First-principles data

Mo((CH3)3CN)2(N(CH3)2)2* → Mo((CH3)3CN)2(N(CH3)2)* + N(CH3)2* on Mo(110) with 9.1 CO/nm² preadsorbed (1.75 nm² surface supercell) was studied in harmonic transition-state theory on RPBE//rev-vdW-DF2 (remark: may be too fast, as any rise to the separated fragments isn't counted; the reactant is unbound in this method, so this means little), where its log10(k_f/s⁻¹) at 200 °C equals 13.0, its log10(k_f/s⁻¹) at 300 °C equals 13.1 and its log10(k_f/s⁻¹) at 400 °C equals 13.1.
Within harmonic transition-state theory on r2SCAN+rVV10//rev-vdW-DF2, the reaction Al(CH3CH(CH2)CH3)* + H* → Al* + CH3CH(CH3)CH3* on Al/Cu-terminated η2-CuAl(001) (axes b < c < a) (remark: the same calculation in rev-vdW-DF2 missed its lab check on barriers; a lower minimum lies just before the saddle) is found to have a log10 of the forward rate constant in s⁻¹ at 200 °C, per site at unit coverages of 0.2, a log10 of the forward rate constant in s⁻¹ at 300 °C, per site at unit coverages of 2.4 and a log10 of the forward rate constant in s⁻¹ at 400 °C, per site at unit coverages of 3.9.
the reaction CH3CH* → CH2CH* + H* on Si/Ti-terminated C54-TiSi2(131) (axes a < b < c) was studied in harmonic transition-state theory on RPBE//rev-vdW-DF2, where its log10(k_f/s⁻¹) at 200 °C equals 6.4, its log10(k_f/s⁻¹) at 300 °C equals 7.5, its log10(k_f/s⁻¹) at 400 °C equals 8.3 and its log10 of the site-normalized backward rate constant in s⁻¹ at unit coverages, 300 °C equals 9.2.
the elementary step RuCl4* → RuCl3* + Cl* on Cl-covered Ru(0001) with 5.9 preadsorbed Cl atoms per nm² (1.02 nm² surface supercell) was studied in harmonic transition-state theory on r2SCAN+rVV10//rev-vdW-DF2 (remark: the same calculation in rev-vdW-DF2 missed its lab check on clean surfaces' barriers; an adsorbed state may be short-lived; the barrier may be too high, as the path starts above the reactants' lowest state; only an estimate, as no saddle converged; may be too fast, as any rise to the separated fragments isn't counted; may be bound too weakly, as this method favours another spin), where its log10(k_f/s⁻¹) at 200 °C equals 7.0, its log10(k_f/s⁻¹) at 300 °C equals 8.1 and its log10(k_f/s⁻¹) at 400 °C equals 8.8.